Calculated properties

We ran r²SCAN on vacancy-mediated migration of Ir in hexagonal WC (No. 187) (occupying the W lattice site, associated with a missing W atom) and found that its Bader charge on Ir at the saddle point is 0.43 e, its transition-state iridium magnetic moment is 0 μ_B, its relaxation volume at the saddle point is 1.2 Å^3 and its minimum Ir-C distance at the transition state is 1.88 angstrom.

When an extra Ir atom in amorphous TiSi2O6 (charge -1, mean over cells' lowest sites) is calculated with r²SCAN (remark: a learned potential made the glass), the QB(Ir) is -0.04 e and the total spin moment M_tot is 0.0 μ_B.